Calculations on the etch step (*O)3Si(NH2) + HF(g) → (*O)3SiF + NH3(g) (HF replacing NH2, with a neighbouring group of the surface as the proton's relay) on α-cristobalite SiO2(101) with 4.9 NH2 per nm² (1.63 nm² cell) with r²SCAN+rVV10 (remark: the surface is metastable, as it has a lower form) yield a highest occupied level of the slab (before the step, relative to vacuum) of -5.93 eV, a lowest unoccupied level of the slab (before the step, relative to vacuum) of -0.50 eV, a highest occupied level of the slab (after the step, with any gaseous product gone, relative to vacuum) of -5.89 eV and a lowest unoccupied level of the slab (after the step, with any gaseous product gone, relative to vacuum) of -0.65 eV.